Q: What does r2SCAN+rVV10 give for ordered Ga0.875Al0.125Sb0.5As0.5(001) [P-42m]?
A: The surface energy per unit area is 0.93 J/m^2.

Q: What does DFT-r2SCAN give for the (130) surface of scandium aluminum germanide ScAlGe [Cmcm]?
A: The surface energy per unit area is 0.95 J/m^2.

Task: estimate the DFT-PBEsol result for the (001) surface of zirconium technetium carbide Zr2Tc2C3 [C2/m].
Answer: surface energy per unit area 2.35 J/m^2

Q: What does DFT-r2SCAN give for intermetallic Ni2Ga2Al(01-12) [P-3m1] (spin-paired calculation)?
A: The surface energy per unit area is 1.75 J/m^2.

Q: What does r2SCAN+rVV10 give for the (110) surface of In7AlSb8 [F-43m]?
A: The surface energy per unit area is 0.57 J/m^2.

Q: What does DFT-r2SCAN give for intermetallic Pd5Ag2Au5(100) [P-4m2]?
A: The surface energy per unit area is 1.43 J/m^2.

Task: estimate the r2SCAN+rVV10 result for the (331) surface of MgIn6As4Se4 [F-43m] (remark: may be polar).
Answer: surface energy per unit area 0.77 J/m^2

Q: What does DFT-r2SCAN give for the (0001) surface of magnesium rhenium telluride Mg2Re2Te5 [R-3]?
A: The surface energy per unit area is 0.16 J/m^2.